Simulation summary

## PrKGeSe4 (space group P21)
r²SCAN+rVV10 results
remark: 4f levels left out
calculated energy gap of the non-polar reference: 1.73 eV

## LT-zirconium molybdate, electron transport
r²SCAN + SOC results
peak τ-scaled power factor σS²/τ at 300 K: 4.0 ×10¹⁰ W/(m K² s)
peak τ-scaled power factor σS²/τ at 600 K: 9.1 ×10¹⁰ W/(m K² s)
peak τ-scaled power factor σS²/τ at 900 K: 13 ×10¹⁰ W/(m K² s)